{"formula": "α-cristobalite SiO2(101) with 4.9 single silanols per nm²", "case": "band of the O-H stretch of weakly hydrogen-bonded OH bonded to Si (the higher in wavenumber of 2 such; 2 modes per cell) at the reacting site after the step O-Ru(C5H5)* + HCOOH → O-Ru(O2CH)* + CpH (earlier: RuCp2 binds at O-H and loses Cp as CpH), 1.6 nm² cell", "xc": "GGA-PBEsol", "remark": "such values missed their lab check in r2SCAN+rVV10; the product may have lower forms", "intensity-weighted band center in the harmonic approximation [cm⁻¹]": 3605}